First-principles data

According to r2SCAN+rVV10 shifted to the HSE06 gap, galena (lead sulphide) has a n(0) of 3.71, an optical permittivity ε_opt of 13.7, a refractive index at a wavelength of 589 nm of 4.49, a threshold energy for direct absorption of 1 per micrometer of 0.94 eV, a calculated absorption onset relative to the band gap of 0.14 eV and a threshold energy for direct absorption of 10 per micrometer of 1.99 eV. Measurements on PbS (Fm-3m) find a refractive index of 4.3 (at 632 nm, 298 K) and an electronic permittivity of 17.2 (cubic). At the r2SCAN shifted to the HSE06 gap level, Ba2CaBi2CuF14 [C2/c, No. 15] shows a n(0) of 1.56, an optical permittivity ε_opt of 2.43, a refractive index at a wavelength of 589 nm of 1.57, a long-wavelength birefringence of 0.010, a refractive-index anisotropy at 589 nm of 0.011 and a ν_d of 75. According to r2SCAN+rVV10 shifted to the HSE06 gap, C12H12BiBr3N2 [P-1, No. 2] has a n(0) of 1.90, an optical permittivity ε_opt of 3.62, a refractive index at a wavelength of 589 nm of 1.97, a long-wavelength birefringence of 0.206, a refractive-index anisotropy at 589 nm of 0.225 and a ν_d of 19. According to r2SCAN+rVV10 shifted to the HSE06 gap, cuprous iodide [P-3m1, No. 164] has a n(0) of 2.32, an optical permittivity ε_opt of 5.39, a refractive index at a wavelength of 589 nm of 2.43, a long-wavelength birefringence of 0.071, a refractive-index anisotropy at 589 nm of 0.082 and a ν_d of 16. Measurements on CuI (F-43m) find an electronic permittivity of 5.5 (optical dielectric constant). Measurements on CuI (cubic, F-43m) find a refractive index of 2.346 (at 589 nm). According to r2SCAN+rVV10 shifted to the HSE06 gap, Tl2AgCaCl5 [Cmc21, No. 36] has a n(0) of 1.96, an optical permittivity ε_opt of 3.84, a refractive index at a wavelength of 589 nm of 2.01, a long-wavelength birefringence of 0.023, a refractive-index anisotropy at 589 nm of 0.027 and a ν_d of 25. At the r2SCAN+rVV10 shifted to the HSE06 gap level, C2H5KN3O4PS [P-1, No. 2] shows a n(0) of 1.67, an optical permittivity ε_opt of 2.80, a refractive index at a wavelength of 589 nm of 1.70, a long-wavelength birefringence of 0.221, a refractive-index anisotropy at 589 nm of 0.237 and a ν_d of 41. According to r2SCAN+rVV10 shifted to the HSE06 gap, CrGeSe3 [R-3, No. 148] has a n(0) of 3.04, an optical permittivity ε_opt of 9.23, a refractive index at a wavelength of 589 nm of 3.70, a long-wavelength birefringence of 0.394, a refractive-index anisotropy at 589 nm of 0.613 and a threshold energy for direct absorption of 1 per micrometer of 1.94 eV. According to r2SCAN+rVV10 shifted to the HSE06 gap, C10H14MnN8O2 [P-1] has a n(0) of 1.66, an optical permittivity ε_opt of 2.76, a refractive index at a wavelength of 589 nm of 1.68, a long-wavelength birefringence of 0.272, a refractive-index anisotropy at 589 nm of 0.292 and a ν_d of 43. According to r2SCAN+rVV10 shifted to the HSE06 gap, C6H18SSi2 [C2/c] has a n(0) of 1.62, an optical permittivity ε_opt of 2.64, a refractive index at a wavelength of 589 nm of 1.64, a long-wavelength birefringence of 0.058, a refractive-index anisotropy at 589 nm of 0.063 and a ν_d of 47. At the r2SCAN shifted to the HSE06 gap level, AgAuHF6 [P1, No. 1] shows a n(0) of 1.77, an optical permittivity ε_opt of 3.14, a refractive index at a wavelength of 589 nm of 1.89, a long-wavelength birefringence of 0.282, a refractive-index anisotropy at 589 nm of 0.393 and a threshold energy for direct absorption of 1 per micrometer of 2.70 eV. At the r2SCAN+rVV10 shifted to the HSE06 gap level, CdZnGeSe4 [I-4, No. 82] shows a n(0) of 2.64, an optical permittivity ε_opt of 6.98, a refractive index at a wavelength of 589 nm of 2.97, a long-wavelength birefringence of 0.015, a refractive-index anisotropy at 589 nm of 0.021 and a threshold energy for direct absorption of 1 per micrometer of 1.92 eV. At the r2SCAN+rVV10 shifted to the HSE06 gap level, NbOF3 [P-1] shows a n(0) of 1.66, an optical permittivity ε_opt of 2.76, a refractive index at a wavelength of 589 nm of 1.69, a long-wavelength birefringence of 0.089, a refractive-index anisotropy at 589 nm of 0.101 and a ν_d of 34.